- HCO/HfSi(210) (Si termination, lattice parameters b < c < a): RPBE//rev-vdW-DF2 (remark: the same calculation in rev-vdW-DF2 missed its lab check) formation energy (against CH4(g), H2O(g) and H2(g)) 1.58 eV
- CH3CH2O on PF3/Rh(111) at a precoverage of 3.0 PF3/nm², surface cell area 1.01 nm²: RPBE//rev-vdW-DF2 (remark: the same calculation in rev-vdW-DF2 missed its lab check on clean surfaces) formation energy (against CH4(g), H2O(g) and H2(g)) 2.40 eV, change in adsorption energy from the clean surface (positive if weaker) 0.07 eV